Calculated properties

When β-germanium(IV) nitride(0001) in P63/m (4.6 Å thick film) is calculated with DFT (PBE) (remark: doubtful: it includes the strain energy of another functional's geometry), the surface energy is 2.0 J/m².

When a neutral N vacancy (next to 1 Ge and 2 Si) in Ge3Si3N8 in P-6 (28-atom cell) is calculated with rVV10 (remark: doubtful), the net spin moment of the cell is 0.330 μB and the largest spin moment on one atom is 0.049 μB.

When cotunnite-type calcium hydride(100) in Pnma (11.8 Å thick film) is calculated with DFT (PBE), the distance between the film's outermost nuclei is 10.91 Å and the shortest distance between two atoms is 2.175 Å.

When a Hf atom occupying a Ti lattice site in C49 titanium disilicide (10% Hf doping) is calculated with DFT (PBE), the lattice constant a is 3.561 Å, the lattice constant b is 13.69 Å, the lattice constant c is 3.586 Å, the mean distance from the doped site to its 10 nearest neighbours is 2.731 Å and the change in volume per atom is 1.591 %.